First-principles data

Al2O3-on-Al0.25Ga0.75N heterostructure with (0001) substrate orientation, Al atom (bonded to 2 O at 1.78 to 1.87 Å and 2 N at 1.79 to 1.85 Å; 1.7 Å from the defect's centre; 0.7 Å into the amorphous Al2O3 from the interface at the N face (000-1) of Al0.25Ga0.75N) at an O vacancy (charge 0; 1.1 Å into the amorphous Al2O3 from the interface at the N face (000-1) of Al0.25Ga0.75N) in a stack
functional: r2SCAN ΔSCF on HSE06 geometries
remark: atoms' shifts narrowly missed their lab check; one small model of the interface; the glass has partly ordered; atoms move off their sites; the frozen core made Al's shifts 12% off in test molecules
Al 2p core-level shift relative to the same atom in the defect-free structure: -0.89 eV